Calculated properties

TS of the ligand exchange BBr3(g) + TiCl4(g) → BBr2Cl(g) + TiBrCl3(g), singlet PES, step 2/2; ωB97X-D3(BJ); Ti–Br separation for the bond created by the reaction: 2.43 Å; MBO(Ti–Br) for the bond formed during the reaction: 0.90
the product complex of the gas-phase ligand exchange Ti(CH3)Br3 + Al(CH3)3 → Ti(CH3)2Br2 + Al(CH3)2Br, singlet; ωB97X-D3(BJ); Ti–Br distance (bond broken in the reaction): 2.63 Å; Ti-Br Mayer bond order (bond broken by the reaction): 0.58; Al–C distance (bond broken in the reaction): 4.29 Å; Al-C Mayer bond order (bond broken by the reaction): 0.00; Ti–C separation for the bond created by the reaction: 2.03 Å; MBO(Ti–C) for the bond formed during the reaction: 1.22